Crystal & Symmetry & Case & Functional & Remark & Result \\
\hline
GePt$_{2}$Sn & Pmmn, no. 59 & - & r2SCAN & - & cell length a 3.984 Å; b 5.430 Å; c-axis lattice parameter 6.899 Å; crystallographic density D$_{x}$ 12.94 g/cm³; nearest-neighbor distance averaged over all atoms 2.606 Å; shortest nearest-neighbor distance 2.559 Å \\
Al$_{2}$Au$_{4}$CaSr & C2/m, no. 12 & - & PET-OMat-S (machine-learned potential) & - & formation enthalpy -0.66 eV atom⁻¹ \\
Ga$_{6}$Pu & P4/nbm, no. 125 & Hf substituting for Pu, 1 out of 4 & PBEsol & not the ground state & cell length a 5.810 Å; c-axis lattice parameter 7.526 Å; mean distance between the dopant and its 12 nearest neighbours 3.074 Å; ΔV$_{atom}$/V$_{atom}$ -1.887 % \\
Ag$_{2}$AlInLa & P4/mmm, no. 123 & - & PBEsol & - & formation enthalpy -0.34 eV atom⁻¹ \\